r2SCAN+U run on Cu3Ti2Os2O12 in Pn-3 finished: net moment = 0.2 μB per atom
r2SCAN+rVV10 run on CsAsTe in I-4 finished: density = 3.97 g/cm³, energy above competing phases = 119 meV/atom, cohesive energy = 2.75 eV/atom
DFT (r2SCAN) run on SrPrMn2O5F in P2_1 (remark: 4f moments left out) finished: net moment = 0.8 μB per atom
hybrid DFT (HSE06) run on MgSi(BO3)2 in R-3 finished: calculated band gap = 7.8 eV
r2SCAN+rVV10 run on CuWF8 in P-1 finished: calculated band gap = 1.5 eV
DFT (r2SCAN) run on MnRu7Si8 in R3 finished: volume = 13 Å³ per atom
DFT (r2SCAN) run on In3C2F in P-1 finished: energy of formation = -0.6 eV per atom
hybrid DFT (HSE06) run on CrRh3O6 in R3 finished: volume = 10 Å³ per atom